Ti6WIr5(0 1 0) in #65 (19.3 Å film) was studied in PBEsol, where its work function φ equals 4.58 eV.
Within PBEsol, the (101) surface of La2SbO2 in I4/mmm (3.8 Å film) (remark: doubtful: the cells may differ in a second way, such as a distortion that only some of them made, so their differences needn't come from the stated change) is found to have a work function φ of 3.31 eV.
Within vdW-DF-C09, the (311) surface of Pd3In in Pm-3m (3.6 Å film) is found to have a work function φ of 4.60 eV.
Within r²SCAN+SOC, BaCa2Mg(1 1 0) in #123 (11.1 Å film) is found to have a work function φ of 2.61 eV.
Within r2SCAN, CaIrGa4(0 0 1) in #51 (13.8 Å film) is found to have a work function φ of 3.33 eV.
Au5CuBi4(1 1 0) in #79 (12.1 Å film) was studied in r2SCAN, where its work function φ equals 4.35 eV.
Within HSE06, a (010)-oriented slab of Mg2NiGa3 (about 8 Å thick (on the ordered crystal's own axes)) is found to have a work function φ of 3.91 eV.
Within r2SCAN, the (010) surface of RhPt2Ge4 in C2/m (8.4 Å film) is found to have a work function φ of 4.53 eV.
Within HSE06, RuAsSe(0 0 1) in #14 (8.5 Å film) (remark: doubtful) is found to have a work function φ of 4.93 eV.
Zr3C2O(0 1 0) in #12 (9.8 Å film) was studied in BEEF-vdW, where its work function φ equals 3.06 eV.
Mg5La6Ag(1 0 0) in #65 (8.2 Å film) was studied in BEEF-vdW, where its work function φ equals 3.36 eV.
Ru2Co2NiAl5(0 1 0) in #38 (4.1 Å film) was studied in r2SCAN, where its work function φ equals 4.64 eV.